{"formula": "AlTaO4", "sg": "Pbcn", "case": "interstitial O", "xc": "r²SCAN with HSE06 band edges", "no. of unpaired e⁻ (charge +2)": 0.00, "no. of unpaired e⁻ (charge +1)": 1, "no. of unpaired e⁻ (charge 0)": 0.00, "no. of unpaired e⁻ (charge -2)": 0.00}
{"formula": "B19 TiPt", "sg": "Pmma", "case": "(001) surface, ending in Ti over Pt", "xc": "r2SCAN meta-GGA", "outward displacement of the outermost Ti atoms relative to the slab centre [Å]": -0.10}
{"formula": "omeiite (OsAs2)", "sg": "Pnnm, #58", "case": "(1 1 0) facet, outermost layer As, subsurface As and 2 Os", "xc": "r2SCAN meta-GGA", "electron work function [eV]": 4.62}
{"formula": "monoclinic KCu4AsS4", "sg": "P2_1, #4", "case": "point defect Se_As", "xc": "r²SCAN with HSE06 band edges", "remark": "further charges may be stable", "(1+/1-) CTL above the VBM [eV]": 0.93, "(1+/1-) CTL below the CBM [eV]": 1.32, "(1-/3-) CTL above the VBM [eV]": 1.79, "(1-/3-) CTL below the CBM [eV]": 0.45}
{"formula": "orthorhombic K2ZnCl4 (1 1 0) surface", "sg": "Pna2_1, #33", "case": "outermost layer 2 Cl, subsurface K, from the bulk band edges", "xc": "r²SCAN+rVV10", "VBM depth below vacuum [eV]": 6.70}
{"formula": "wollastonite-2M (CaSiO3)", "case": "point defect N_O, Wyckoff 4e, fractional coordinates (0.27, 0.12, 0.39), defect formation energy minimized over allowed chemical potentials", "xc": "r²SCAN with HSE06 band edges", "energy of formation for net charge +1 with the electron chemical potential at the VBM [eV]": 0.95, "energy of formation for net charge 0 with the electron chemical potential at the VBM [eV]": 2.18, "energy of formation for net charge -1 with the electron chemical potential at the VBM [eV]": 5.06}
{"formula": "orthorhombic Cu2O", "sg": "Cmcm, #63", "case": "point defect V_O^0, O-rich conditions", "xc": "r2SCAN meta-GGA", "energy of formation [eV]": 2.37}
{"formula": "melilite-type Ca2MgSi2O7 (0 0 1) surface", "case": "outermost layer half a layer of Ca, subsurface 2 O, from the bulk band edges", "xc": "r2SCAN meta-GGA", "VBM depth below vacuum [eV]": 4.12}